First-principles data

Formula & Symmetry & Theory & Result \\
\hline
ordered Rb0.5K0.5NbO3 & P4/mmm, no. 123 & r²SCAN & D_calc 4.04 g/cm3; decomposition energy (negative if stable) 63 meV per atom; cohesive energy (E_coh) 5.84 eV/atom \\
ThAgAsO & P4/nmm, no. 129 & r²SCAN & D_calc 9.75 g/cm3; decomposition energy (negative if stable) -15 meV per atom; cohesive energy (E_coh) 5.66 eV/atom \\
Gd25Rh53 & R3, no. 146 & r²SCAN & D_calc 11.31 g/cm3; decomposition energy (negative if stable) 4 meV per atom; cohesive energy (E_coh) 5.69 eV/atom; total density of states (TDOS) at E_F 0.50 per eV per atom \\
Tl2Ho5In(AsO4)8 & Pmm2, no. 25 & r2SCAN+rVV10 & D_calc 6.70 g/cm3; decomposition energy (negative if stable) 22 meV per atom \\
NaSc6Hf2N9 & R3m & r²SCAN & D_calc 6.05 g/cm3; decomposition energy (negative if stable) 14 meV per atom; cohesive energy (E_coh) 6.51 eV/atom \\
Mg4Au5Hg2 & I4/mmm, no. 139 & r²SCAN & D_calc 12.06 g/cm3; decomposition energy (negative if stable) 32 meV per atom; cohesive energy (E_coh) 2.69 eV/atom; total density of states (TDOS) at E_F 0.29 per eV per atom \\
TaNiPd2 & I4/mmm, no. 139 & r²SCAN & D_calc 13.23 g/cm3; decomposition energy (negative if stable) 42 meV per atom; cohesive energy (E_coh) 5.60 eV/atom; total density of states (TDOS) at E_F 0.37 per eV per atom \\
W6O17 & P2/m, no. 10 & r²SCAN & D_calc 7.12 g/cm3; decomposition energy (negative if stable) 8 meV per atom; cohesive energy (E_coh) 6.48 eV/atom; total density of states (TDOS) at E_F 0.16 per eV per atom \\